Computed values

ZrAs2O7 (space group C2/c) was studied in r²SCAN, where its electrons per atom (filled shells, Zr 4d) equals 1.7, its band centre from the valence band top (filled shells, Zr 4d) equals -3.16 eV, its electrons per atom (filled shells, As 4s) equals 0.5, its band centre from the valence band top (filled shells, As 4s) equals -8.45 eV, its electrons per atom (filled shells, As 4p) equals 1.1 and its band centre from the valence band top (filled shells, As 4p) equals -4.57 eV.

Hf2CuIn (space group I4/mmm) was studied in r²SCAN, where its electrons per atom (filled shells, In 5p) equals 2.6 and its band centre from the Fermi level (filled shells, In 5p) equals -2.99 eV.

MnNi4Cu3 (space group P2/c) was studied in r²SCAN, where its electrons per atom (filled shells, Mn 3d) equals 5.7, its band centre from the Fermi level (filled shells, Mn 3d) equals -2.87 eV, its electrons per atom (filled shells, Ni 3d) equals 8.9, its band centre from the Fermi level (filled shells, Ni 3d) equals -1.88 eV, its electrons per atom (filled shells, Cu 3d) equals 9.7 and its band centre from the Fermi level (filled shells, Cu 3d) equals -3.14 eV.

Within r²SCAN, CaB3O4(OH)3 (space group P2_1/c) is found to have an electrons per atom (filled shells, H 1s) of 0.4, a band centre from the valence band top (filled shells, H 1s) of -6.00 eV, an electrons per atom (filled shells, B 2p) of 1.1, a band centre from the valence band top (filled shells, B 2p) of -4.98 eV, an electrons per atom (filled shells, O 2p) of 5.0 and a band centre from the valence band top (filled shells, O 2p) of -2.84 eV.